Relaxed structures from a DFT study of the reaction TaF5* → TaF4* + F* on Al-terminated Al3Ta(110) precovered with 2.9 C2H5 per nm²

They can include metastable forms and reference structures, such as a clean host or a free molecule. Learned potentials proposed many of the starting structures, and made any amorphous part.

A slab (Al66C8H20Ta18), relaxed in rev-vdW-DF2 with the first 48 atoms held:
112
Lattice="10.8783 0 0 -2.7196 12.8247 0 0 0 25" pbc="T T F"
Al 1.36 2.138 6
Al 4.079 2.138 6
Al 6.799 2.138 6
Al 9.518 2.138 6
Al -1.36 6.412 6
Al 1.36 6.412 6
Al 4.079 6.412 6
Al 6.799 6.412 6
Al -1.36 10.687 6
Al 1.36 10.687 6
Al 4.079 10.687 6
Al 6.799 10.687 6
Al 0 0 7.36
Ta 2.72 0 7.36
Al 5.439 0 7.36
Ta 8.159 0 7.36
Ta 0 4.275 7.36
Al 2.72 4.275 7.36
Ta 5.439 4.275 7.36
Al 8.159 4.275 7.36
Al 0 8.55 7.36
Ta 2.72 8.55 7.36
Al 5.439 8.55 7.36
Ta 8.159 8.55 7.36
Al 1.36 2.138 8.72
Al 4.079 2.138 8.72
Al 6.799 2.138 8.72
Al 9.518 2.138 8.72
Al -1.36 6.412 8.72
Al 1.36 6.412 8.72
Al 4.079 6.412 8.72
Al 6.799 6.412 8.72
Al -1.36 10.687 8.72
Al 1.36 10.687 8.72
Al 4.079 10.687 8.72
Al 6.799 10.687 8.72
Ta 0 0 10.079
Al 2.72 0 10.079
Ta 5.439 0 10.079
Al 8.159 0 10.079
Al 0 4.275 10.079
Ta 2.72 4.275 10.079
Al 5.439 4.275 10.079
Ta 8.159 4.275 10.079
Ta 0 8.55 10.079
Al 2.72 8.55 10.079
Ta 5.439 8.55 10.079
Al 8.159 8.55 10.079
Al 1.37 2.138 11.387
Al 4.091 2.133 11.41
Al 6.809 2.133 11.394
Al 1.353 6.408 11.392
Al 4.078 6.417 11.407
Al 6.796 6.416 11.394
Al 1.353 10.684 11.368
Al 6.79 10.693 11.369
Al 9.531 2.139 11.497
Al 9.514 6.408 11.499
Al -1.368 10.689 11.496
Al 4.072 10.69 11.487
Ta 8.164 0.004 12.746
Ta 0.048 4.269 12.754
Ta 5.454 4.277 12.787
Ta 2.684 8.546 12.76
Ta 8.101 8.558 12.751
Ta 0.029 12.822 12.765
Al 0.013 0.018 13.003
Al 2.749 4.276 12.973
Al 8.208 4.282 13.04
Al -0.059 8.525 13.024
Al 5.387 8.604 12.997
Al 2.746 12.777 12.996
Al 4.101 2.123 14.044
Al 6.814 2.1 14.011
Al 1.405 2.163 14.006
Al 1.367 6.38 14.001
Al 4.068 6.432 14.047
Al 6.785 6.455 14.003
Al 1.349 10.675 13.967
Al 6.787 10.699 13.964
Al 4.071 10.701 14.347
Al 9.547 2.158 14.35
Al 9.511 6.419 14.384
Al -1.378 10.661 14.355
C 9.61 1.994 16.363
C -1.322 6.436 16.402
C -1.386 10.726 16.372
C 4.07 10.695 16.368
H 9.294 0.961 16.599
H 0.866 1.637 16.713
H 9.21 5.439 16.734
H 0.816 6.047 16.719
H 8.795 7.159 16.743
H 4.742 8.642 16.729
H 2.982 8.813 16.661
H -1.713 9.726 16.712
H 5.006 11.171 16.709
H -2.19 11.427 16.669
H 3.257 11.371 16.694
H 0.263 12.126 16.723
H 8.811 2.652 16.755
H 0.396 3.35 16.809
H 0.381 7.772 16.76
H 0.746 10.418 16.791
C 0.063 2.324 17.041
C 0.032 6.763 17.038
C 3.906 9.31 17.001
C -0.068 11.124 17.044
H 0.012 2.237 18.14
H 0.005 6.721 18.14
H 3.871 9.356 18.102
H -0.141 11.135 18.145
